First-principles data

formula & case & theory & remark & result \\
\hline
diamond cubic silicon & pair made of B at a substitutional site and an O interstitial, charge -1, C1 but nearly Cs symmetry, local vibrational mode: the highest of 5, an asymmetric Si-O-Si stretch & r2SCAN meta-GGA & - & harmonic ¹⁶O → ¹⁸O isotope shift for the defect O atom -52.9 cm^-1 \\
4H-silicon carbide & pair made of Mg on the Si site and N on the C site, 4H polytype, charge -1, Cs symmetry, local vibrational mode: the highest of 2, in a phonon gap & r2SCAN meta-GGA & its lab check passed, but had no case like this & isotopic shift in harmonic frequency on replacing the defect's ¹⁴N with ¹⁵N -14.4 cm^-1 \\